| Crystal | Space group | Theory | States at the Fermi level [per eV per atom] |
|---|---|---|---|
| InPt$_{4}$B | C2/c | DFT-r2SCAN | 0.34 |
| Zn$_{2}$CuNi | Fm$\bar{3}$m | DFT-r2SCAN | 0.37 |
| Ba2Sr9Ca | P4/mmm | DFT-r2SCAN | 0.84 |
| RhLa$_{4}$PSe$_{2}$ | P2/m | r2SCAN+rVV10 | 0.83 |
| Pt$_{3}$ZrLa$_{2}$Si$_{4}$ | P$\bar{4}$m2 | DFT-r2SCAN | 0.37 |
| InIr$_{5}$Ta$_{4}$ | Pmmm | DFT-r2SCAN | 0.67 |
| CdAuEu | Pnma | DFT-r2SCAN | 0.70 |
| SnIn$_{7}$Sr$_{2}$ | P$\bar{4}$m2 | DFT-r2SCAN | 0.25 |